DFT results

Q: What does r2SCAN give for orthorhombic In2Ba [No. 74]?
A: The cell volume per atom is 32.6 A^3/atom.

Q: What does PET-OMat-S (machine-learned potential) give for monoclinic ordered SrAl1.5Ga0.5S2Se2 [No. 6]?
A: The Hill shear modulus is 19.21 GPa, the polycrystalline Young's modulus (Hill) is 48.11 GPa, the highest Γ-point phonon frequency of the simulation cell is 462.0 1/cm, the SrGa2S2Se2–SrAl2S2Se2 mixing energy (Cccm endmembers as reference) is 0.423 meV/atom, the Poisson's ratio (Voigt–Reuss–Hill average) is 0.252 and the longitudinal sound velocity vl (polycrystalline) is 4.065 km/s.